{"compound": "Al7Ga2W2", "space_group": "C2/m", "system": "(0 1 0)-oriented surface, d_slab = 8.1 Å", "method": "rMS-RPBEl", "computed E_gap [eV]": 0.0}
{"compound": "Zr8Ti3HfN4", "space_group": "C2/m", "method": "SevenNet-l3i5 (machine-learned potential)", "formation energy from the elements [eV/atom]": -1.0}
{"compound": "SnPd2La2", "space_group": "P4/mbm", "system": "(1 0 1)-oriented surface, d_slab = 12.2 Å", "method": "r²SCAN+SOC", "DOS within ~0.2 eV of E_F [states/eV per atom]": 0.586}
{"compound": "Sn3CuBa2", "space_group": "Fmmm", "system": "V_Ba (q = 0) defect (next to 4 Cu and 8 Sn), 24-atom simulation cell", "method": "DFT-r2SCAN", "average displacement of first-nearest-neighbor atoms away from the defect site [angstrom]": 0.011, "largest displacement of a host atom [angstrom]": 0.116}
{"compound": "TiBaN2", "space_group": "P4/nmm", "system": "V_Ti (q = 0) defect, 32-atom simulation cell", "method": "DFT-HSE06", "computed max. energy gap near E_F [eV]": 1.320, "computed ε(lowest unoccupied) − ε(highest occupied) [eV]": 0.000, "M_tot per cell [μB]": 4, "max. atomic spin moment m_s [μB]": 0.979}
{"compound": "Al2In3AsSb4", "space_group": "Imm2", "system": "V_Al (q = 0) defect (next to 2 As and 2 Sb), relative to the pure elements, supercell of 30 atoms", "method": "r²SCAN+D4", "remark": "doubtful: it includes the strain energy of another functional's geometry", "defect formation energy [eV]": 3.2}
{"compound": "Zn2BeSTe2", "space_group": "P6_3mc", "method": "DFT-r2SCAN", "computed max. energy gap near E_F [eV]": 1.012, "computed ε(lowest unoccupied) − ε(highest occupied) [eV]": 1.012}
{"compound": "Li2Ba2SbBi", "space_group": "P-6m2", "method": "DFT (LDA)", "remark": "doubtful", "mean high-frequency relative permittivity": 11.52, "directionally averaged long-wavelength refractive index": 3.394}